amorphous SiO2 with 4.1 OH per nm², reaction O-H* + Ru(PhEt)(Et-chd) → O-Ru(PhEt)(Et-chd·H)* (Ru(PhEt)(Et-chd) = (1-ethyl-1,4-cyclohexadiene)(ethylbenzene)ruthenium) at a full inhibitor layer of trimethoxy(propyl)silane (bound by Si(nPr)(OMe)3 + H* → SiC5H13O2* + CH4O; 2.8 per nm²), 1.45 nm² cell
functional: r2SCAN+rVV10
remark: not checked against measurements; a structure isn't fully relaxed; crowded by its periodic images; from a constrained structure, not a true saddle; one patch of a glass that a learned potential made; the slab has a lower form
energy barrier with respect to the adsorbed state: 6.01 eV

bond cleavage in gaseous CoHF⁻ yielding CoH⁻ and a neutral F atom
functional: ωB97M-V//ωB97X-D3(BJ)
remark: not checked against measurements; a ground state's spin is unsure
0 K dissociation energy: 6.06 eV

the reaction CH3C(O)2CC(CH2)O* → CH3C(O)O* + CH2C(C)O* on Rh(211)
functional: RPBE//rev-vdW-DF2
barrier height from the adsorbed reactant to the transition state: 0.53 eV

elementary step SiF2N(CH3)2* → SiFN(CH3)2* + F* on the Si-terminated (011) surface of IrSi (axes b < a < c)
functional: RPBE//rev-vdW-DF2
remark: not checked against measurements
reaction energy at infinite separation of the adsorbed species: -0.28 eV

the gas-phase reaction HfCl3(NH2) → HfCl3 + NH2
functional: a collision-limit estimate on ωB97M(2)//PBE0-D3(BJ)
remark: not checked against measurements
common logarithm of an upper bound on the high-pressure-limit rate constant in s⁻¹ at 200 °C: -32.2
common logarithm of an upper bound on the high-pressure-limit rate constant in s⁻¹ at 300 °C: -23.6
common logarithm of an upper bound on the high-pressure-limit rate constant in s⁻¹ at 400 °C: -17.6

pseudomorphic Hf overlayer on Mo(100)
functional: RPBE
remark: the same calculation in r2SCAN+rVV10 missed its lab check on wetting
ΔE per atom for adding monolayer 1 from unstrained bulk metal (< 0 for wetting): -1.06 eV
per-atom energy of added monolayer 2 with the unstrained bulk metal as zero: 0.10 eV
per-atom energy of added monolayer 3 with the unstrained bulk metal as zero: 0.11 eV
change in surface free energy from the first ML at 0 K, with the metal chemical potential set to the bulk metal: -1.69 J/m²
per-atom atomization energy of the first adsorbed monolayer, to free atoms and the bare substrate: 6.96 eV
energy cost per atom of placing the first monolayer in the second layer, with the substrate's top layer above it: 1.21 eV

antimony-doped germanium (Fd-3m) with a substitutional dopant concentration of 2.0×10²⁰ cm⁻³ (0.463 at.%), periodically repeated neutral dopants, lattice constants fixed at the undoped r2SCAN values, no SOC, L-point conduction band edge
functional: LAK on r2SCAN geometries
remark: the same calculation in HSE06 missed its lab check
calculated Eg(doped) − Eg(undoped), taken between host-like band edges: -0.007 eV

W_4 cluster on the clean α-MoO3(010) surface, lowest-energy structure found, unreacted with the surface
functional: r2SCAN+rVV10
remark: this method missed its lab check; an atom lies within the surface; a larger cell may hold a lower, longer shape; rests on an intact structure that is metastable against reacting with the surface
energy per atom to break the cluster up completely into isolated adatoms on the surface: -0.27 eV
formation energy per atom with respect to bulk metal: 1.47 eV
per-atom atomization energy of the supported cluster, to free atoms and the bare surface: 6.88 eV
energy to split into supported clusters of 2 and 2 atoms: 0.08 eV

cluster of 2 Rh atoms on a MoTe2 monolayer, energetically preferred 3D or upright adsorption geometry
functional: r2SCAN+rVV10
remark: an atom lies within the surface
minimum Rh–Rh distance within the cluster: 2.59 angstrom
nearest-neighbour distance to surface Mo: 2.44 angstrom
overall charge state of the cluster from Bader charge analysis: -0.73 e
net spin magnetization of the cluster by Hirshfeld partitioning: 0.0 μ_B
binding energy of the cluster to the surface, relative to the free cluster in the same frozen geometry (positive if bound): 5.56 eV

reaction intermediate of Ti(CH3)Cl3 + AlH3 → TiH(CH3)Cl2 + AlH2Cl (ligand exchange, gas phase), total spin 0, having both the existing and the new bonds
functional: ωB97X-D3(BJ)
S_rel (298 K, 1 bar, separated reactants as zero): -147.8 J/(mol K)
r_Ti–Al (extra reactant–reactant bond): 2.98 angstrom
Mayer bond order (MBO) of the additional Ti–Al bond linking the reactants: 0.24
Hirshfeld charge of the first reactant fragment: 0.03 e

RuAl (#221), freestanding 2.95-nm-thick (110)-oriented thin film, slab of 14 atomic layers, ordered H adlayer (7.9 atoms/nm²) on the top surface, 300 K, transport along [1-10]
functional: RPBE on rescaled r2SCAN geometries
remark: not checked against measurements; a slightly lower magnetic state may exist; for the clean film: functionals differ widely on its moments
ballistic conductance normalized to the clean-film value in the same crystallographic direction: 0.912

amorphous HfO2 surface bearing 6.7 OH groups per nm², reaction O-H* + Ru(tmm)(CO)3 → O-Ru(CO)3(tmm·H)* (Ru(tmm)(CO)3 = tricarbonyl(trimethylenemethane)ruthenium) at a full inhibitor layer of acetylacetone (enol) (bound by Hacac + OH* → C5H7O2* + H2O; 3.3 per nm²), 1.19 nm² periodic slab, gas held at 10 Pa
functional: transition-state theory on rev-vdW-DF2//r2SCAN+rVV10
remark: not checked against measurements; a higher saddle may lie on the way; a surface atom is drawn up, over an unknown barrier; an unconfirmed saddle; one patch of a glass that a learned potential made; with estimated vibrations
log10 of the forward rate constant from the adsorbed state (s⁻¹) at 250 °C: -14.5

gas-phase reaction Hf(NMe2)3 → Hf(NMe2)2 + NMe2
functional: PBE0-D3(BJ)
remark: not checked against measurements
bond dissociation enthalpy (BDE) at 298 K: 356.1 kJ mol⁻¹
reaction entropy ΔSr (298 K, 1 bar): 174 J/(mol K)

AlN, substitutional C on the Al site, charge -2, spin 1/2, about Cs symmetry, nucleus: N with 4 Al at 1.80 to 2.16 Å, 2.78 Å from the atom with the most spin
functional: r2SCAN on HSE06 geometries
remark: this charge is never the stable one; in a test radical the isotropic part was over 25% off the all-electron value
isotropic hyperfine parameter A_iso of ¹⁴N: 13.9 MHz
¹⁴N dipolar HFCC A_dip (A∥ = A_iso + 2A_dip): 2.59 MHz

clean Cu(111), reaction HfCp(NMe2)3 → C11H22HfN3* + H* (by C-H scission; HfCp(NMe2)3 = (cyclopentadienyl)tris(dimethylamido)hafnium) at a full inhibitor layer of pyridine (bound by pyridine → C5H4N* + ½ H2; 4.7 per nm²), less one molecule per cell,, 1.48 nm² periodic slab, gas held at 10 Pa
functional: transition-state theory on optB88-vdW//r2SCAN+rVV10
remark: not checked against measurements; a product has no bond to the surface, and might desorb; assumes that the H is carried off; with estimated vibrations
log10(r_net / s⁻¹) per site at 150 °C, competing reactions neglected: -8.2
log10(r_net / s⁻¹) per site at 250 °C, competing reactions neglected: -7.1
log10(r_net / s⁻¹) per site at 350 °C, competing reactions neglected: -6.4

w-Ga0.75Sc0.25N:In with In at 8.33% of cation sites, zero stress, one Ga32Sc12In4N48 special quasirandom structure (SQS)
functional: r²SCAN
remark: not checked against measurements
longitudinal acoustic velocity along c (open circuit): 7.13 km/s